At the the study of doping limits (r²SCAN+rVV10, against HSE06's band edges) level, chalcopyrite InLiTe2 [I-42d, #122] shows a n-type doping limit below the conduction-band bottom of 0.46 eV.
At the the study of doping limits (r²SCAN+rVV10, against HSE06's band edges) level, AgCdAlTe3 [Cm] shows a n-type doping limit below the conduction-band bottom of 0.61 eV and a p-type doping limit above the valence-band top of 0.02 eV.
According to the study of doping limits (r²SCAN+rVV10, against HSE06's band edges), Ge3SiTe4 [Pmn21] has a n-type doping limit below the conduction-band bottom of 0.84 eV and a p-type doping limit above the valence-band top of -0.19 eV.
According to the study of doping limits (r²SCAN, against HSE06's band edges), B-O5Ta2 [C2/c, #15] has a n-type doping limit below the conduction-band bottom of -0.47 eV and a p-type doping limit above the valence-band top of 1.74 eV.
According to the study of doping limits (r²SCAN, against HSE06's band edges), O4SiTi [F-43m, #216] has a n-type doping limit below the conduction-band bottom of -0.40 eV.
According to the study of doping limits (r²SCAN+rVV10, against HSE06's band edges), Mg2HgZn2Se5 [I-4m2] has a n-type doping limit below the conduction-band bottom of 0.19 eV, a p-type doping limit above the valence-band top of -0.01 eV and a lower doping limit of -0.01 eV.
According to the study of doping limits (r²SCAN, against HSE06's band edges), AgAuGaInO4 [Pmma, #51] has a n-type doping limit below the conduction-band bottom of 0.20 eV and a p-type doping limit above the valence-band top of -1.20 eV.
According to the study of doping limits (r²SCAN, against HSE06's band edges), LiSr4CuSe2F6 [P-4m2] has a n-type doping limit below the conduction-band bottom of 2.08 eV.
According to the study of doping limits (r²SCAN, against HSE06's band edges), Cd2Se3Zn [Cmc2_1, #36] has a n-type doping limit below the conduction-band bottom of -0.71 eV and a p-type doping limit above the valence-band top of -0.34 eV.
At the the study of doping limits (r²SCAN+rVV10, against HSE06's band edges) level, ordered GeTe0.75S0.25 [P2/c, #13] shows a n-type doping limit below the conduction-band bottom of 0.72 eV, a p-type doping limit above the valence-band top of -0.62 eV and a lower doping limit of -0.62 eV.
According to the study of doping limits (r²SCAN+rVV10, against HSE06's band edges), Al5BeCu4LiMg9Te20 [P1, #1] has a n-type doping limit below the conduction-band bottom of 1.36 eV, a p-type doping limit above the valence-band top of 0.66 eV and a lower doping limit of 0.66 eV.
According to the study of doping limits (r²SCAN+rVV10, against HSE06's band edges), AgAlSeTe [I2_12_12_1, #24] has a n-type doping limit below the conduction-band bottom of 0.84 eV and a p-type doping limit above the valence-band top of 0.14 eV.